Simulation summary

We ran transition-state theory on RPBE with r2SCAN+rVV10's prefactor on a single Mo adatom on Pt(111) under 3% of biaxial compression (remark: not checked against measurements; functionals disagree on its spin; only a scale, as the barrier is under 3 kT) and found that its rate per path of hopping in the easiest direction (250 °C) is 1.3e+11 s⁻¹ and its rate per path of hopping in the easiest direction (400 °C) is 2.5e+11 s⁻¹. We ran PBEsol ΔSCF on r2SCAN geometries on Ti$_\text{i}$ in monoclinic hafnia in P2$_1$/c (charge 0, atom: O with 1 Ti at 2.06 Å and 3 Hf at 2.09 to 2.16 Å, 2.1 Å from the defect) (remark: such values missed their lab check; the ground state's spin is unsure) and found that its core-level O 1s binding-energy shift (relative to the same site in the perfect crystal) is 0.44 eV and its core-level O 1s binding-energy shift (relative to the mean over O's sites in the perfect crystal) is 0.20 eV. When Ca- and W-codoped o-Hf$_{0.5}$Zr$_{0.5}$O$_2$ (Pca2₁), Ca at 3.12% and W at 3.12% of the cation sublattice (cell and ions relaxed to zero stress, single Hf$_{15}$Zr$_{15}$CaWO$_{64}$ SQS cell) is calculated with r2SCAN, the mean static permittivity (at fixed strain) is 24.6, the static permittivity along the long axis a (at fixed strain) is 21.2, the static permittivity along b (at fixed strain) is 26.7 and the static permittivity along the polar axis c (at fixed strain) is 26.1. When the gas-phase reaction InMe2(SiH3) → InMe2 + SiH3 is calculated with a collision-limit estimate on r2SCAN-D4//PBE0-D3(BJ) (remark: not checked against measurements), the log10 of an upper bound on the high-pressure rate constant in s⁻¹ (200 °C) is -8.6, the log10 of an upper bound on the high-pressure rate constant in s⁻¹ (300 °C) is -4.0 and the log10 of an upper bound on the high-pressure rate constant in s⁻¹ (400 °C) is -0.7. When the reaction Ni(CH2CHCH2)(Cp)* → Ni(Cp)* + CH2CHCH2* on Ni/Si-terminated NiSi(111) precovered with 7.8 Ni per nm² (A = 1.16 nm²) is calculated with RPBE//rev-vdW-DF2 (remark: the barrier may be far too high, as the top wasn't joined to the reactant; a lower path, on which other bonds change too, may exist; no saddle, as the path falls straight to the products; the top lies below the separated reactants or products), the energy of the proposed path's top relative to the gas-phase reactant is -1.54 eV. We ran ωB97M-V//ωB97X-D3(BJ) on the gas-phase dissociation WCl4(OiPr)2⁺ → WCl3(OiPr)2 + Cl⁺ (remark: not checked against measurements; the ion is at best metastable) and found that its dissociation energy at 0 K is 6.18 eV. We ran r2SCAN on r2SCAN+rVV10 geometries on a Ru atom (bonded to H and 6 C, and to 2 Si and Ge of the surface) of intact adsorbed Ru(EtCp)2 on buckled-dimer Si$_{0.5}$Ge$_{0.5}$(100)p(2×2) surface without adsorbates (adsorbed at an areal density of 0.82/nm²) (remark: one random arrangement of the alloy; partly dissociated, with a bond stretched by over 18%) and found that its Bader charge of Ru (ground state) is 0.17 e, its Bader charge of Ru (with the core hole, counting its charge) is -0.10 e and its adsorbate's gain of Bader electrons with the core hole (which overstates the charge transfer) is 0.71. When a Zn atom (neighbours O at 1.85, 1.89 and 1.98 Å; nearest metal Zn at 2.91 Å; 2.8 Å from the defect) at interstitial H (charge +1; as a hydroxyl; nearest metals Zn at 2.3 Å, In at 2.7 Å, Zn at 2.8 Å, In at 2.9 Å and Zn at 3.0 Å) in a-In-Zn-O (cation ratio In:Zn = 1:2) is calculated with LAK ΔSCF on r2SCAN geometries (remark: not checked against measurements; a learned potential made the glass; includes a lasting rearrangement of the glass; without the cell's charged background, about 0.2 eV higher per unit of positive charge), the core-level Zn 2p binding-energy shift (relative to its element's mean in the defect-free film) is 0.52 eV. We ran HSE06 on a nearest-neighbor Na$_\text{i}$–Sn$_\text{Si}$ pair in α-quartz silicon dioxide in P3$_2$21 (charge 0, spin 1/2, about C1 symmetry, nucleus: O with 1 Si at 1.60 Å, 1 Sn at 2.05 Å and 1 Na at 2.42 Å, 2.05 Å from the atom with the most spin) and found that its net p spin on the atom (in its PAW sphere) is 0.135 electrons. We ran LAK on r2SCAN geometries on Zn2SnO4 (P4122) with Si on 3.12% of the Zn sites (7.7×10²⁰ cm⁻³) (periodic array of neutral dopants, site beside 4 O, at the undoped r2SCAN lattice, site symmetry 2, no spin-orbit coupling) (remark: the same calculation in HSE06 missed its lab check; another form is close in energy, and other methods may prefer it) and found that its calculated change in the band gap (undoped host with as many electrons in jellium) is -0.008 eV, its rise of the absorption edge (undoped host with as many electrons in jellium) is 1.353 eV, its optical effective mass (undoped host with as many electrons in jellium) is 0.465 m_e and its unscreened plasma energy (undoped host with as many electrons in jellium) is 2.14 eV. When Pd$_\text{Si}$ in 4H-silicon carbide in P6$_3$mc (4H polytype, charge 0, spin 1, on the hexagonal site of Si, about Cs symmetry, nucleus: C with 3 Si at 1.84 to 1.85 Å and 1 Pd at 2.10 Å, 2.1 Å from the atom with the most spin) is calculated with r2SCAN on HSE06 geometries (remark: the ground state is unsure; in a test radical the isotropic part was over 25% off the all-electron value), the isotropic ¹³C hyperfine coupling a is 36.6 MHz and the axial ¹³C hyperfine coupling b (A∥ = a + 2b) is 14.2 MHz. When Ti(cyclo[CCHCHCHCH])(CH3)2Cp adsorbed on Si/Ti-terminated Ti5Si3(0001) is calculated with r2SCAN+rVV10//rev-vdW-DF2 (remark: the same calculation in rev-vdW-DF2 missed its lab check; run without spin, with rev-vdW-DF2's change with spin added; the program warned about an electronic state; an adsorbate's ring lies on the surface, and has nearly left its metal), the formation energy (against Ti(s), CH4(g) and H2(g)) is 10.72 eV. When Pca21-phase Hf$_{0.5}$Zr$_{0.5}$O$_2$ with magnesium on 3.12% of its cation sites, 1.56% of its O sites vacant to compensate and a further 1.56% vacant without compensation (cell relaxed to zero stress, single Zr$_{16}$Hf$_{15}$MgO$_{62}$ SQS, all units switched together through Pbcm, oxygen penetrating the cation planes) is calculated with r2SCAN+rVV10, the volume per cation site (at the transition state) is 32.64 Å³ and the calculated band gap (at the transition state) is 1.51 eV. When intact adsorbed trimethyl(pyrrolidino)silane on Ru(0001) with 1 ML of H in fcc sites (adsorbed at an areal density of 0.99/nm²) is calculated with r2SCAN on r2SCAN+rVV10 geometries, the work function with the adsorbate is 4.49 eV. When the transfer of one chlorine atom from AlCl₃* to the surface, leaving AlCl₂*, on F-modified IrAl(110) (Al/Ir-terminated, 9.8 preadsorbed F/nm²) (1.02 nm² of surface per periodic cell) is calculated with harmonic transition-state theory on optB88-vdW//rev-vdW-DF2 (remark: the same calculation in rev-vdW-DF2 missed its lab check on clean surfaces' barriers; the surface itself rearranges; the layer rearranges into a lower form than its reference; an adsorbed state may be short-lived; it may split as it lands; the layer has a lower arrangement that the search missed; counts from the reactant's rearranged layer; the search may have missed a lower arrangement of the layer; may include a further rebuilding of the surface; may be too fast, as any rise to the separated fragments isn't counted), the log10 of the forward rate constant in s⁻¹ (200 °C) is 11.9, the log10 of the forward rate constant in s⁻¹ (300 °C) is 12.0 and the log10 of the forward rate constant in s⁻¹ (400 °C) is 12.1. When a Ta atom (in C6H19N3OTa; bonded to 3 N and O, and to 2 O of the surface) of the adsorbed product of the step O-Ta(NMe2)4* + H2O → O-Ta(NMe2)3(OH)* + HNMe2 (earlier: Ta(NMe2)5 binds at O-H and loses NMe2 as HNMe2) on a-Ta$_2$O$_5$ functionalized with OH at 4.7 groups/nm² (adsorbed at an areal density of 0.79/nm²) is calculated with r2SCAN+rVV10 (remark: one small patch, and a learned potential made the glass; the surface is metastable, as it has a lower form; the product may have lower forms), the shortest bond length Ta-N is 1.99 Å, the longest bond length Ta-N is 2.00 Å, the bond length Ta-O is 2.08 Å, the shortest bond length Ta-O (to the surface) is 2.07 Å, the longest bond length Ta-O (to the surface) is 2.27 Å and the height above the adsorbate-free surface's top heavy atom is 0.1 Å.